Calculated properties

compound	symmetry	system	theory	remark	vacuum work function [eV]
Hf3SSe2Te3	-	Se_S (q = 0) center in a sheet, supercell of 36 atoms	HSE	-	4.72
CeOsSi3	I4mm, #107	(100) slab, t_film = 10.4 Å	mBEEF	-	4.35
Mg2Pd3Sn	P-3m1, #164	(11-20) slab, t_film = 11.3 Å	MS0	-	4.31
NbW	-	film with its surfaces parallel to the (111) planes, approximately 7 Å thick, with Mo on the outermost Nb sites	r²SCAN	-	4.16
AlCoNb	Pnma, #62	(010) slab, t_film = 7.7 Å	HSE	-	4.66
InPt2Y	-	film with its surfaces parallel to the (010) planes, thickness ≈ 9 Å, indices referred to the ordered cell, Cd substituted for the outermost In	GGA-PBEsol	-	4.22
Pd2Ta	Immm, #71	(100) slab, t_film = 5.7 Å	HISS+SOC	-	4.18
Pt2SrZr	-	film with its surfaces parallel to the (110) planes, thickness ≈ 10 Å, indices referred to the ordered cell, La substituted for the outermost Sr	GGA-PBEsol	-	3.20
Bi2SnZr6	P-62m, #189	(10-10) slab, t_film = 20.0 Å	r²SCAN	-	3.65
PbTe2	Pnnm, #58	(100) slab, t_film = 9.2 Å	HSE	-	4.50
Ag2Ga4Sc3	C2/m, #12	(010) slab, t_film = 8.8 Å	GGA-PBEsol	-	4.21
NiPtZn3	C2/c, #15	(010) slab, t_film = 13.6 Å	LDA	-	3.63
BaNiSi	Cmce, #64	(001) slab, t_film = 11.3 Å	r²SCAN	-	3.81
YAsSe	Pnma	(010) surface, 5.8 Å film	vdW-DF	-	4.61
AsS4Ti	P2/m, #10	free-standing 2D crystal, 1-layer-thick film	TASK	-	6.03
AgBaMg2Si	I4mm, #107	(100) slab, t_film = 6.8 Å	vdW-DF2	-	3.71
CuPtSb	Cmce	(001) surface, 6.4 Å film	HISS	doubtful	4.78
AsIrSb	P21/c, #14	(001) slab, t_film = 8.8 Å	r2SCAN+D3(BJ)-ATM	-	4.78
TeTi2	I4/mmm, #139	(100) slab, t_film = 8.7 Å	HISS	-	3.71
CoGe2In3Sc3	P-62m, #189	(10-10) slab, t_film = 18.2 Å	HSE	-	3.77
AuMg3Pd2Y3	-	film with its surfaces parallel to the (10-10) planes, thickness ≈ 13 Å, indices referred to the ordered cell	r²SCAN	-	3.25
GeRu4Si3	P4/mmm, #123	(110) slab, t_film = 8.3 Å	r²SCAN	-	4.87
CaHg2	P6/mmm, #191	(11-20) slab, t_film = 4.9 Å	r2SCAN+D3(BJ)-ATM+SOC	-	3.58
Sc4IrCoNi2	R-3m	(11-20) surface, 11.1 Å film	GGA-PBEsol	-	3.85
Co3Ir4Ru	P4/mmm, #123	(110) slab, t_film = 3.7 Å	r2SCAN+rVV10	-	5.13
CuTa	P4/nmm, #129	(101) slab, t_film = 10.4 Å	AM05	-	4.17
Fe4CoPd2Ni	P4mm	(110) surface, 9.4 Å film	GGA-PBEsol	-	4.74
AgFeZr4	-	film with its surfaces parallel to the (110) planes, approximately 9 Å thick, with Hf on the outermost Zr sites	r²SCAN	-	3.34
AlW	-	film with its surfaces parallel to the (001) planes, thickness t ≈ 11 Å	LDA	-	4.28
AuNiSn4	P4/mmm, #123	(101) slab, t_film = 14.9 Å	HSE	-	4.26
YTaN2	R-3m	(10-10) surface, 5.6 Å film	N12	-	3.36
Co2Rh	P4/nmm, #129	(101) slab, t_film = 10.0 Å	HSE	doubtful	4.22